{"compound": "CsRbSnBr2Cl4", "space_group": "I-4m2, no. 119", "system": "[100]–[001] shear strain: +1.5%", "method": "GGA-PBE", "average nearest-neighbor distance ⟨d_NN⟩ [Å]": 2.806, "shortest Cl nearest-neighbour distance [Å]": 2.485, "longest Cl–X distance (X = first-shell neighbor) [Å]": 2.485}
{"compound": "SrCu2Ga", "space_group": "R-3m, no. 166", "system": "+1% strain along [0001], no Poisson relaxation", "method": "r²SCAN", "average nearest-neighbor distance ⟨d_NN⟩ [Å]": 2.614, "shortest Cu nearest-neighbour distance [Å]": 2.476, "longest Cu–X distance (X = first-shell neighbor) [Å]": 2.546}
{"compound": "anticotunnite rubidium telluride", "system": "in the Cs2Te lattice", "method": "GGA-PBEsol", "average nearest-neighbor distance ⟨d_NN⟩ [Å]": 3.718, "average distance from the Rb site to the atoms in its nearest-neighbour shell [Å]": 4.281}
{"compound": "YSc2In2N5", "space_group": "Imm2, no. 44", "system": "(001)-plane biaxial strain: +2%, cell clamped out of plane", "method": "r²SCAN", "average nearest-neighbor distance ⟨d_NN⟩ [Å]": 2.310, "shortest Sc nearest-neighbour distance [Å]": 2.287, "longest Sc–X distance (X = first-shell neighbor) [Å]": 2.388}
{"compound": "Si7C", "space_group": "P3m1, no. 156", "system": "in the Ge7C lattice", "method": "r²SCAN", "average nearest-neighbor distance ⟨d_NN⟩ [Å]": 2.269, "average distance from the Si site to the atoms in its nearest-neighbour shell [Å]": 2.375}
{"compound": "CdFeSe2", "space_group": "Cm, no. 8", "system": "[001]–[010] shear strain: +4.5%", "method": "GGA-PBEsol", "average nearest-neighbor distance ⟨d_NN⟩ [Å]": 2.447, "shortest Se nearest-neighbour distance [Å]": 2.394, "longest Se–X distance (X = first-shell neighbor) [Å]": 2.628}
{"compound": "TaNb2CN2", "space_group": "Immm", "system": "+1.5% uniaxial strain along [010], other dimensions held", "method": "GGA-PBEsol", "average nearest-neighbor distance ⟨d_NN⟩ [Å]": 2.179, "shortest C nearest-neighbour distance [Å]": 2.167, "longest C–X distance (X = first-shell neighbor) [Å]": 2.232}
{"compound": "Hf5NbC6", "space_group": "C2/m, no. 12", "system": "(001)-plane biaxial strain: +2.4%, cell clamped out of plane", "method": "r²SCAN", "average nearest-neighbor distance ⟨d_NN⟩ [Å]": 2.323, "shortest Hf nearest-neighbour distance [Å]": 2.334, "longest Hf–X distance (X = first-shell neighbor) [Å]": 2.369}
{"compound": "trigonal Te", "space_group": "P3121", "system": "+1.5% biaxial strain in the (11-20) plane, other dimensions held", "method": "PBE+D3(BJ)", "average nearest-neighbor distance ⟨d_NN⟩ [Å]": 2.929, "shortest Te nearest-neighbour distance [Å]": 2.927, "longest Te–X distance (X = first-shell neighbor) [Å]": 2.932}
{"compound": "PdPt3Ge2Si2", "space_group": "Pm, no. 6", "system": "in the PdNi3Ge2Si2 lattice", "method": "GGA-PBE", "average nearest-neighbor distance ⟨d_NN⟩ [Å]": 2.396, "mean Pt-site bond distance (CN = 10) [Å]": 2.595}
{"compound": "ordered Ga2Se1.5Te1.5", "space_group": "P2/m, no. 10", "system": "in the Al4Se3Te3 lattice", "method": "PBE+D3(BJ)", "average nearest-neighbor distance ⟨d_NN⟩ [Å]": 2.594, "mean Ga-site bond distance (CN = 6) [Å]": 2.729}
{"compound": "TiNiAl2", "space_group": "Pmc2_1, no. 26", "system": "(100)-plane biaxial strain: +3%, cell clamped out of plane", "method": "GGA-PBEsol", "average nearest-neighbor distance ⟨d_NN⟩ [Å]": 2.656, "shortest Al nearest-neighbour distance [Å]": 2.631, "longest Al–X distance (X = first-shell neighbor) [Å]": 3.032}
{"compound": "TiCu", "space_group": "Pm-3m", "system": "on the lattice of ScCu", "method": "GGA-PBE", "average nearest-neighbor distance ⟨d_NN⟩ [Å]": 2.823, "mean Ti-site bond distance (CN = 8) [Å]": 2.823}
{"compound": "ordered Sc0.8In0.2N", "space_group": "R-3m, no. 166", "system": "(10-10)-plane biaxial strain: +1.5%, cell clamped out of plane", "method": "GGA-PBE", "average nearest-neighbor distance ⟨d_NN⟩ [Å]": 2.280, "shortest N nearest-neighbour distance [Å]": 2.261, "longest N–X distance (X = first-shell neighbor) [Å]": 2.359}
{"compound": "SnSi11", "space_group": "C2, no. 5", "system": "in the GeSi11 lattice", "method": "r²SCAN", "average nearest-neighbor distance ⟨d_NN⟩ [Å]": 2.339, "mean Sn-site bond distance (CN = 4) [Å]": 2.520}
{"compound": "PtNi5", "space_group": "P2/m", "system": "+2.25% uniaxial strain along [010], other dimensions held", "method": "GGA-PBE", "average nearest-neighbor distance ⟨d_NN⟩ [Å]": 2.508, "shortest Ni nearest-neighbour distance [Å]": 2.473, "longest Ni–X distance (X = first-shell neighbor) [Å]": 2.664}
{"compound": "ordered WS0.75Se1.25", "space_group": "Pm, no. 6", "system": "[010]–[001] shear strain: +2.4%", "method": "PBE+D3(BJ)", "average nearest-neighbor distance ⟨d_NN⟩ [Å]": 2.459, "shortest S nearest-neighbour distance [Å]": 2.404, "longest S–X distance (X = first-shell neighbor) [Å]": 2.418}
{"compound": "YGaAlN3", "space_group": "Imm2, no. 44", "system": "in the YScAlN3 lattice", "method": "GGA-PBE", "average nearest-neighbor distance ⟨d_NN⟩ [Å]": 2.128, "mean Ga-site bond distance (CN = 6) [Å]": 2.281}
{"compound": "PtNi3GeSi3", "space_group": "Pm", "system": "+1.6% biaxial strain in the (001) plane, other dimensions held", "method": "GGA-PBE", "average nearest-neighbor distance ⟨d_NN⟩ [Å]": 2.360, "shortest Si nearest-neighbour distance [Å]": 2.350, "longest Si–X distance (X = first-shell neighbor) [Å]": 2.905}
{"compound": "CuAgB2H8", "space_group": "P3m1", "system": "on the lattice of NaAgB2H8", "method": "GGA-PBEsol", "average nearest-neighbor distance ⟨d_NN⟩ [Å]": 1.383, "mean Cu-site bond distance (CN = 7) [Å]": 2.134}
{"compound": "ordered Zr0.25Ti0.75Si", "space_group": "Pm, no. 6", "system": "-3.6% strain along [100], no Poisson relaxation", "method": "GGA-PBEsol", "average nearest-neighbor distance ⟨d_NN⟩ [Å]": 2.461, "shortest Ti nearest-neighbour distance [Å]": 2.502, "longest Ti–X distance (X = first-shell neighbor) [Å]": 2.783}
{"compound": "ordered W0.5Mo0.5Se2", "space_group": "P-6m2, no. 187", "system": "(0001)-plane biaxial strain: +3.6%, cell clamped out of plane", "method": "PBE+D3(BJ)", "average nearest-neighbor distance ⟨d_NN⟩ [Å]": 2.558, "shortest W nearest-neighbour distance [Å]": 2.561, "longest W–X distance (X = first-shell neighbor) [Å]": 2.561}
{"compound": "Nb2CrMnP2", "space_group": "Pmn21", "system": "+4.5% shear strain between [100] and [010]", "method": "GGA-PBEsol", "average nearest-neighbor distance ⟨d_NN⟩ [Å]": 2.357, "shortest Mn nearest-neighbour distance [Å]": 2.275, "longest Mn–X distance (X = first-shell neighbor) [Å]": 2.928}
{"compound": "α-bismuth trifluoride", "system": "initial symmetry P-43m", "method": "GGA-PBEsol", "remark": "doubtful", "average nearest-neighbor distance ⟨d_NN⟩ [Å]": 2.465, "closest interatomic contact involving bismuth [Å]": 2.465}
{"compound": "RuZr2N3", "space_group": "P-3m1, no. 164", "system": "in the TiZr2N3 lattice", "method": "GGA-PBE", "average nearest-neighbor distance ⟨d_NN⟩ [Å]": 2.217, "mean Ru-site bond distance (CN = 6) [Å]": 2.151}
{"compound": "NdAlGe", "space_group": "I4_1md, no. 109", "system": "(001)-plane biaxial strain: +2.4%, cell clamped out of plane", "method": "DFT-LDA", "average nearest-neighbor distance ⟨d_NN⟩ [Å]": 2.700, "shortest Nd nearest-neighbour distance [Å]": 3.234, "longest Nd–X distance (X = first-shell neighbor) [Å]": 3.253}
{"compound": "stannite CZTSe", "system": "(110)-plane biaxial strain: -2.4%, cell clamped out of plane", "method": "GGA-PBEsol", "average nearest-neighbor distance ⟨d_NN⟩ [Å]": 2.382, "shortest Se nearest-neighbour distance [Å]": 2.348, "longest Se–X distance (X = first-shell neighbor) [Å]": 2.561}
{"compound": "In5As3Sb2", "space_group": "C2", "system": "on the lattice of Ga5As3Sb2", "method": "GGA-PBE", "average nearest-neighbor distance ⟨d_NN⟩ [Å]": 2.539, "mean In-site bond distance (CN = 4) [Å]": 2.574}
{"compound": "SbAgSn2Al2", "space_group": "P-6m2", "system": "on the lattice of SbAgSn2In2", "method": "GGA-PBE", "average nearest-neighbor distance ⟨d_NN⟩ [Å]": 3.046, "mean Al-site bond distance (CN = 11) [Å]": 3.301}
{"compound": "ordered Sn0.125Si0.375Ge0.5", "space_group": "P3m1, no. 156", "system": "[0001]–[1-100] shear strain: +4.5%", "method": "DFT-LDA", "average nearest-neighbor distance ⟨d_NN⟩ [Å]": 2.408, "shortest Sn nearest-neighbour distance [Å]": 2.519, "longest Sn–X distance (X = first-shell neighbor) [Å]": 2.576}
{"compound": "YMn2Ge2C", "space_group": "P4/mmm, no. 123", "system": "[100]–[001] shear strain: +0.75%", "method": "GGA-PBE", "average nearest-neighbor distance ⟨d_NN⟩ [Å]": 2.253, "shortest Mn nearest-neighbour distance [Å]": 1.958, "longest Mn–X distance (X = first-shell neighbor) [Å]": 1.958}
{"compound": "LaCr2BO6", "space_group": "R32, no. 155", "system": "[1-100]–[0001] shear strain: +1.5%", "method": "GGA-PBE", "average nearest-neighbor distance ⟨d_NN⟩ [Å]": 1.745, "shortest B nearest-neighbour distance [Å]": 1.444, "longest B–X distance (X = first-shell neighbor) [Å]": 1.447}